Calculated properties

At the DFT-r2SCAN level, Mg2Zr2C (R-3m) shows a nearest neighbours (Zr–C) of 2.29 Å and a nearest neighbours (Mg–Mg) of 3.23 Å.
At the r2SCAN+U level, Ba3Sr5Cu5Co3O24 (P1) shows a nearest neighbours (Co–O) of 1.80 Å, a nearest neighbours (Cu–O) of 1.91 Å, a nearest neighbours (Sr–O) of 2.62 Å and a nearest neighbours (Ba–O) of 2.71 Å.
At the DFT-r2SCAN level, Ag5Au3S4 (P1) shows a nearest neighbours (Au–S) of 2.31 Å and a nearest neighbours (Ag–S) of 2.43 Å.
According to DFT-r2SCAN, CaAg3Zn2 (Cmcm) has a nearest neighbours (Ag–Zn) of 2.60 Å and a nearest neighbours (Ca–Ag) of 3.26 Å.
At the DFT-r2SCAN level, CaCuAgSn2 (I-4m2) shows a nearest neighbours (Ag–Sn) of 2.68 Å, a nearest neighbours (Cu–Sn) of 2.68 Å and a nearest neighbours (Ca–Sn) of 3.46 Å.
At the DFT-r2SCAN level, Cu3TcBr2F6 (C2/m) shows a nearest neighbours (Tc–F) of 1.93 Å, a nearest neighbours (Cu–F) of 1.97 Å and a nearest neighbours (Cu–Br) of 2.29 Å.
According to r2SCAN+rVV10, LaAcTh2As4 (P2/m) has a nearest neighbours (Th–As) of 2.99 Å, a nearest neighbours (La–As) of 3.11 Å and a nearest neighbours (Ac–As) of 3.14 Å.
At the r2SCAN+rVV10 level, PdSnBi (F-43m) shows a nearest neighbours (Pd–Bi) of 2.87 Å and a nearest neighbours (Pd–Sn) of 2.87 Å.
According to DFT-r2SCAN, Ca3Ga2As4 (Pnnm) has a nearest neighbours (Ga–As) of 2.46 Å and a nearest neighbours (Ca–As) of 2.90 Å.
At the r2SCAN+rVV10 level, RbLi2PuI6 (R3) shows a nearest neighbours (Li–I) of 2.96 Å, a nearest neighbours (Pu–I) of 3.10 Å and a nearest neighbours (Rb–I) of 3.47 Å.
According to r2SCAN+rVV10, Na3Bi2Cl9 (P321) has a nearest neighbours (Na–Cl) of 2.58 Å and a nearest neighbours (Bi–Cl) of 2.60 Å.
According to DFT-r2SCAN, ScCu4 (I4/m) has a nearest neighbours (Cu–Cu) of 2.51 Å and a nearest neighbours (Sc–Cu) of 2.68 Å.
According to DFT-r2SCAN, Tb3Ru4Si12 (Cmce) has a nearest neighbours (Ru–Si) of 2.32 Å and a nearest neighbours (Tb–Si) of 2.97 Å.
At the DFT-r2SCAN level, Ca2RuCu3Ge4 (P-4m2) shows a nearest neighbours (Cu–Ge) of 2.41 Å, a nearest neighbours (Ru–Ge) of 2.46 Å and a nearest neighbours (Ca–Cu) of 3.11 Å.
At the DFT-r2SCAN level, FrTcO4 (I4_1/amd) shows a nearest neighbours (Tc–O) of 1.71 Å and a nearest neighbours (Fr–O) of 3.20 Å.
According to DFT-r2SCAN, ZrSiP2 (Pm) has a nearest neighbours (Si–P) of 2.22 Å and a nearest neighbours (Zr–P) of 2.71 Å.
According to DFT-r2SCAN, Ba2MgPuO6 (Fm-3m) has a nearest neighbours (Pu–O) of 2.06 Å, a nearest neighbours (Mg–O) of 2.11 Å and a nearest neighbours (Ba–O) of 2.95 Å.
According to DFT-r2SCAN, Na2LiIrH6 (P-3m1) has a nearest neighbours (Ir–H) of 1.67 Å, a nearest neighbours (Li–H) of 2.02 Å and a nearest neighbours (Na–H) of 2.38 Å.
At the DFT-r2SCAN level, V2RhPd3 (Pmm2) shows a nearest neighbours (V–Rh) of 2.61 Å, a nearest neighbours (Rh–Pd) of 2.67 Å and a nearest neighbours (V–Pd) of 2.67 Å.
At the DFT-r2SCAN level, Li4Ag3CaF12 (Im-3) shows a nearest neighbours (Li–F) of 1.97 Å, a nearest neighbours (Ag–F) of 2.10 Å and a nearest neighbours (Ca–F) of 2.59 Å.
According to DFT-r2SCAN, V2Rh3Ge (Cmmm) has a nearest neighbours (Rh–Ge) of 2.58 Å and a nearest neighbours (V–Rh) of 2.60 Å.
At the DFT-r2SCAN level, ScRhAs (Pnma) shows a nearest neighbours (Rh–As) of 2.48 Å and a nearest neighbours (Sc–As) of 2.77 Å.
According to DFT-r2SCAN, B8O (Pm) has a nearest neighbours (B–O) of 1.45 Å and a nearest neighbours (B–B) of 1.68 Å.
According to DFT-r2SCAN, Ti4NbC3N2 (R-3m) has a nearest neighbours (Ti–C) of 2.13 Å, a nearest neighbours (Ti–N) of 2.16 Å and a nearest neighbours (Nb–C) of 2.22 Å.
At the DFT-r2SCAN level, manganese(II) dicyanamide (MnC4N6) (Pnnm) shows a nearest neighbours (C–N) of 1.16 Å and a nearest neighbours (Mn–N) of 2.16 Å.
According to DFT-r2SCAN, SrIn4Ga3 (P4/mmm) has a nearest neighbours (Ga–Ga) of 2.48 Å, a nearest neighbours (In–Ga) of 2.82 Å and a nearest neighbours (Sr–In) of 3.59 Å.
At the r2SCAN+rVV10 level, Cs3Np3SnSe8 (R-3m) shows a nearest neighbours (Sn–Se) of 2.87 Å, a nearest neighbours (Np–Se) of 2.90 Å and a nearest neighbours (Cs–Se) of 3.59 Å.
At the DFT-r2SCAN level, La2ScIn2 (Immm) shows a nearest neighbours (Sc–In) of 2.98 Å and a nearest neighbours (La–In) of 3.44 Å.
According to DFT-r2SCAN, Ti4Mn3Co (P4/mmm) has a nearest neighbours (Ti–Mn) of 2.56 Å and a nearest neighbours (Ti–Co) of 2.59 Å.
According to r2SCAN+rVV10, HgInSI (P3m1) has a nearest neighbours (In–S) of 2.55 Å, a nearest neighbours (Hg–In) of 2.66 Å and a nearest neighbours (Hg–I) of 2.97 Å.
According to DFT-r2SCAN, LaPtCu4 (F-43m) has a nearest neighbours (Cu–Cu) of 2.50 Å, a nearest neighbours (La–Cu) of 2.97 Å and a nearest neighbours (Pt–Cu) of 2.97 Å.
According to r2SCAN+U, Ba6Y2Fe4O15 (P2/c) has a nearest neighbours (Fe–O) of 1.84 Å, a nearest neighbours (Y–O) of 2.23 Å and a nearest neighbours (Ba–O) of 2.53 Å.